Calculated properties

| formula | system | functional | remark | site-averaged initial-state O 1s CLBE shift relative to the same sites without the defect [eV] |
|---|---|---|---|---|
| amorphous InGaZnO4 | 18 non-hydroxyl O atoms (those within 4 Å of the defect) at an O vacancy holding two H (charge +2; as one H on metal and a hydroxyl; the missing O was bonded to 2 Ga and 1 Zn; nearest metals Ga at 2.0 Å, Zn at 2.1 Å, Ga at 2.5 Å, Ga at 3.1 Å and In at 3.4 Å) | r2SCAN | not checked against measurements; a learned potential made the glass; without the cell's charged background, about 0.2 eV higher per unit of positive charge | 0.28 |